We ran DFT-r2SCAN on the (010) facet of CuGeAsS [#9] and found that its valence band maximum below the vacuum level is 5.2 eV.
When the (010) facet of RbRuS₂ [#15] is calculated with DFT-r2SCAN, the valence band maximum below the vacuum level is 3.5 eV.
We ran DFT-r2SCAN on the (001) facet of Cs₂Zn₃S₄ [#72] and found that its valence band maximum below the vacuum level is 2.6 eV.
When the (110) facet of half-Heusler ZrCoSb [#216] (treated as non-magnetic) is calculated with DFT-r2SCAN, the valence band maximum below the vacuum level is 4.0 eV.